Formula, Symmetry, System, Method, Remark, Result
monoclinic hafnium dioxide, -, "W–H defect pair (W_Hf–Hᵢ), charge +1, spin 1, about C1 symmetry, nucleus: Hf with 7 O at 2.04 to 2.25 Å, 3.36 Å from the atom with the most spin, the lower in isotropic coupling's size of 2 such", r2SCAN on HSE06 geometries, -, ∫(ρ↑ − ρ↓) dV over the atom's Voronoi cell 0.005 electrons
baddeleyite (zirconium oxide), -, "Ti–F defect pair (Ti_Zr–Fᵢ), charge -2, spin 1/2, about C1 symmetry, nucleus: F with 3 Zr at 2.21 to 2.38 Å and 5 O at 2.30 to 2.53 Å, part of the defect, 3.26 Å from the atom with the most spin", PBEsol on HSE06 geometries, -, ∫(ρ↑ − ρ↓) dV over the atom's Voronoi cell 0.005 electrons
4H-SiC, P63mc, "Pd on Si's site, 4H polytype, charge -1, spin 3/2, on the hexagonal site of Si, about C3v symmetry, nucleus: C with 4 Si at 1.87 to 1.90 Å, 4.79 Å from the atom with the most spin, mean of 3 alike", r2SCAN on HSE06 geometries, -, ∫(ρ↑ − ρ↓) dV over the atom's Voronoi cell 0.019 electrons
HfZrO4, Pc, "Si on Hf's site next to W on Hf's site, polar orthorhombic phase, Hf and Zr in alternate (001) planes, charge +1, spin 1/2, about C1 symmetry, nucleus: Si with 4 O at 1.64 to 1.69 Å, part of the defect, 4.15 Å from the atom with the most spin", HSE06, -, ∫(ρ↑ − ρ↓) dV over the atom's Voronoi cell 0.000 electrons
GaAs (gallium monoarsenide), -, "Si–vacancy defect pair (Si_Ga–V_Ga), charge -1, spin 1/2, about C1 symmetry, nucleus: As with 3 Ga at 2.45 Å, with the most spin", HSE06, -, ∫(ρ↑ − ρ↓) dV over the atom's Voronoi cell 0.455 electrons; spin-up minus spin-down s occupation in the atom's PAW sphere 0.023 electrons; l = 1 component of the spin population in the atom's PAW sphere 0.228 electrons; Nd↑ − Nd↓ in the atom's PAW sphere -0.001 electrons
zinc-blende InP, F-43m, "Cd on In's site next to Cd on In's site, charge -1, spin 1/2, about C2v symmetry, nucleus: In with 4 P at 2.55 to 2.56 Å, 10.54 Å from the atom with the most spin, mean of 2 alike", DD-PBE0 on HSE06 geometries, probably depends on the cell's size, ∫(ρ↑ − ρ↓) dV over the atom's Voronoi cell 0.002 electrons
zinc-blende Si₀.₅Ge₀.₅, -, "interstitial W, an ordered alloy, charge +1, spin 1/2, about C3v symmetry, nucleus: W with 4 Si at 2.44 to 2.52 Å and 6 Ge at 2.79 to 2.87 Å, part of the defect and with the most spin", DD-PBE0 on HSE06 geometries, sensitive to the k-mesh, ∫(ρ↑ − ρ↓) dV over the atom's Voronoi cell 0.262 electrons
Si (elemental silicon), -, "Au–Li defect pair (Au_Si–Liᵢ), charge +1, spin 3/2, about C3v symmetry, nucleus: Si with 4 Si at 2.34 to 2.35 Å, 6.08 Å from the atom with the most spin, mean of 3 alike", HSE06, the ground state is unsure, ∫(ρ↑ − ρ↓) dV over the atom's Voronoi cell 0.031 electrons; spin-up minus spin-down s occupation in the atom's PAW sphere 0.002 electrons; l = 1 component of the spin population in the atom's PAW sphere 0.013 electrons; Nd↑ − Nd↓ in the atom's PAW sphere 0.001 electrons
C-type yttrium(III) oxide, -, "F–Hf defect pair (F_O–Hf_Y), charge -2, spin 1, on the Y site with 6 O at a mean 2.28 Å, about C1 symmetry, nucleus: Y with 6 O at 2.28 to 2.35 Å, 3.75 Å from the atom with the most spin", r2SCAN on HSE06 geometries, -, ∫(ρ↑ − ρ↓) dV over the atom's Voronoi cell 0.167 electrons
α-aluminium oxide, R-3c, "La–Y defect pair (La_Al–Y_Al), charge +2, spin 1, about C1 symmetry, nucleus: Y with 9 O at 2.03 to 2.83 Å, part of the defect, 6.12 Å from the atom with the most spin", HSE06, -, ∫(ρ↑ − ρ↓) dV over the atom's Voronoi cell -0.007 electrons; spin-up minus spin-down s occupation in the atom's PAW sphere -0.001 electrons; l = 1 component of the spin population in the atom's PAW sphere -0.003 electrons; Nd↑ − Nd↓ in the atom's PAW sphere -0.009 electrons; Nf↑ − Nf↓ in the atom's PAW sphere 0.001 electrons
zinc-blende GaP, F-43m, "W on Ga's site, charge +1, spin 1, about Td symmetry, nucleus: Ga with 4 P at 2.35 to 2.40 Å, 3.89 Å from the atom with the most spin, mean of 12 alike", PBEsol on HSE06 geometries, -, ∫(ρ↑ − ρ↓) dV over the atom's Voronoi cell 0.026 electrons
β-trisilicon tetranitride, -, "Mg–Ti defect pair (Mg_Si–Ti_Si), charge -1, spin 1/2, about C1 symmetry, nucleus: Si with 4 N at 1.72 to 1.74 Å, 1.74 Å from the atom with the most spin, the higher in isotropic coupling's size of 2 such", r2SCAN on HSE06 geometries, -, ∫(ρ↑ − ρ↓) dV over the atom's Voronoi cell -0.001 electrons
low quartz (silicon(IV) oxide), -, "Sn–Cu defect pair (Sn_Si–Cuᵢ), charge +2, spin 1/2, about C1 symmetry, nucleus: Si with 4 O at 1.57 to 1.68 Å, 2.75 Å from the atom with the most spin", PBEsol on HSE06 geometries, -, ∫(ρ↑ − ρ↓) dV over the atom's Voronoi cell -0.001 electrons
GaN (gallium mononitride), -, "Be–Mg defect pair (Be_Ga–Mg_Ga), charge -1, spin 1/2, about C1 symmetry, nucleus: Ga with 4 N at 1.94 to 1.96 Å, 3.44 Å from the atom with the most spin", PBEsol on HSE06 geometries, -, ∫(ρ↑ − ρ↓) dV over the atom's Voronoi cell -0.001 electrons
hexagonal La2O3, P-3m1, "Hf on La's site next to Hf on La's site, charge -1, spin 1/2, about C1 symmetry, nucleus: La with 7 O at 2.35 to 3.13 Å, 3.65 Å from the atom with the most spin", HSE06, this charge is never the stable one; the cell is far too small for this state, ∫(ρ↑ − ρ↓) dV over the atom's Voronoi cell 0.131 electrons; spin-up minus spin-down s occupation in the atom's PAW sphere 0.002 electrons; l = 1 component of the spin population in the atom's PAW sphere 0.005 electrons; Nd↑ − Nd↓ in the atom's PAW sphere 0.050 electrons; Nf↑ − Nf↓ in the atom's PAW sphere 0.014 electrons